We ran HSE06 hybrid DFT on C_O with added H near the a-HfO2/a-In3GaZn2O8 interface (6.4 Å into the amorphous In3GaZn2O8 from interface 2) (remark: one site in one model; includes a wider rearrangement of the stack; the passivant doesn't stay bonded at the defect; not checked against measurements) and found that its binding energy (positive if bound) relative to interstitial H 6.3 Å into the amorphous In3GaZn2O8 (Fermi level at the VBM of amorphous In3GaZn2O8) is 0.46 eV and its binding energy (positive if bound) relative to interstitial H 6.3 Å into the amorphous In3GaZn2O8 (Fermi level at the CBM of amorphous In3GaZn2O8) is 0.41 eV.